First-principles data

TeSe2 (space group R-3m) was studied in r2SCAN+rVV10, where its mass density equals 5.64 g/cm³ and its energy of cohesion equals 2.63 eV/atom.

Hf3Pb2C2 (space group R-3m) (ISPIN = 1) was studied in DFT (r2SCAN), where its volume per atom equals 18.7 Å^3/atom.

Within DFT (r2SCAN), ZnPtSeO6 (space group P312) is found to have a net spin moment of 0.00 Bohr magnetons per atom.

MnO (space group R-3m) was studied in r2SCAN+U, where its mass density equals 5.35 g/cm³ and its energy relative to the most stable decomposition products equals 45 meV atom⁻¹. Experimentally, MnO (manganosite, Fm-3m) has a density of 5.365 g/cm³ (from cell volume).